DFT results

r2SCAN predicts that Sr4Po3S (space group Pm-3m, No. 221) has a mean high-frequency relative permittivity of 5.641, a n∞ (orientational average) of 2.375 and an optical anisotropy Δn (ne − no) of 0.000.

HSE06 predicts that Sc2Zr2CoNiZn2 (space group I4mm, No. 107) has a lowest zone-centre optic mode frequency (negative when imaginary) of 55.15 1/cm.

HSE06 gives ordered Rb0.5K1.5Se (space group P-4m2, No. 115) a calculated energy band gap of 2.85 eV.

HSE06 predicts that CaZrGeO5 (space group C2/c) (-1.6% biaxial strain in the (001) plane) has a calculated energy band gap of 5.81 eV.

PET-MAD-S 1.6 (machine-learned potential) predicts that B2 RuAl (space group Pm-3m) (+1.5% biaxial strain in the (110) plane, other dimensions held) has an elastic strain energy of 8.387 meV per atom and an average of the two in-plane principal stresses (tension taken as positive) of 6.512 GPa.

r2SCAN gives Ti4Mg3 (space group P6/mmm, No. 191) a density of states N(E) averaged over approximately EF ± 0.2 eV of 1.352 states/eV per atom.

HISS predicts that Ca4Zn2NiRu3 (space group Cm, No. 8) has a density of states N(E) averaged over approximately EF ± 0.4 eV of 0.338 states/eV per atom and a ΔH_mix relative to Ca2ZnNi2 (Immm) and Ca2ZnRu2 (Immm) of 58.14 meV per atom.

PBEsol gives hexagonal titanium diboride (-1.2% (10-10) biaxial strain) a calculated energy band gap of 0.00 eV. As measured, unstrained TiB2 (P6/mmm) has a band gap of 0 eV (a metal, no gap).

MS-PBEl predicts that Ta4GeSi7 (space group P4mm) has a density of states N(E) averaged over approximately EF ± 0.4 eV of 0.275 states/eV per atom.

DD-RSH-CAM gives 2H-CuAlO2 (space group P63/mmc) (-4.5% uniaxial strain along [1-100]) a calculated lowest direct band-gap energy E_dir of 4.928 eV.

PET-OMat-S (machine-learned potential) gives hafnium(IV) nitride (Hf3N4) (space group C2/m, No. 12) (ε_biax = -2.25% in the (001) plane, all other strains zero) an elastic strain energy of 20.14 meV per atom and an average of the two in-plane principal stresses (tension taken as positive) of -11.42 GPa.

SOGGA predicts that AgAlSeTe (space group I212121, No. 24) has a me* of 0.12 m_e.